Simulation summary

A defect pair of C at the O position and Mg at the Al position (CO–MgAl) in sapphire (Al2O3) (charge -1, spin 1, about C1 symmetry, nucleus: Al with 5 O at 1.85 to 2.00 Å and 1 C at 1.93 Å, 1.93 Å from the atom with the most spin) was studied in DD-PBE0 on HSE06 geometries, where its ²⁷Al quadrupolar coupling constant equals -10.1 MHz and its net unpaired spin inside the atomic Voronoi polyhedron equals 0.051 electrons. A defect pair of Ge at the Al position and Li at the Al position (GeAl–LiAl) in wurtzite AlN in No. 186 (charge +1, spin 1, about C1 symmetry, nucleus: Al with 4 N at 1.86 to 1.90 Å, 4.61 Å from the atom with the most spin) was studied in r2SCAN on HSE06 geometries (remark: the ground state is unsure), where its ²⁷Al quadrupolar coupling constant equals -3.82 MHz and its net unpaired spin inside the atomic Voronoi polyhedron equals -0.003 electrons.